DFT results

Task: estimate the DFT (r2SCAN) result for hexagonal BaMo3Te3(0001) (space group P6_3/m) (slab thickness = 6.8 Å).
Answer: mean nearest-neighbour distance 2.788 Å, film thickness measured between the outermost atomic centers 4.874 Å and minimum nearest-neighbour distance 2.427 Å

Q: What does DFT (r2SCAN) give for cubic Ti2MnFe(110) (space group Fm-3m) (slab thickness = 4.1 Å) (remark: doubtful)?
A: The mean nearest-neighbour distance is 2.480 Å, the film thickness measured between the outermost atomic centers is 2.409 Å and the minimum nearest-neighbour distance is 2.441 Å.

Task: estimate the hybrid DFT (HSE06) result for the (100) surface of KInTe2 (space group I4/mcm) (4.3 Å film).
Answer: mean nearest-neighbour distance 3.022 Å, film thickness measured between the outermost atomic centers 2.815 Å and minimum nearest-neighbour distance 2.824 Å

Task: estimate the DFT (PBEsol) result for orthorhombic Mn6Co5Ge(010) (space group Cmmm) (slab thickness = 6.0 Å).
Answer: mean nearest-neighbour distance 2.396 Å, film thickness measured between the outermost atomic centers 4.165 Å and minimum nearest-neighbour distance 2.324 Å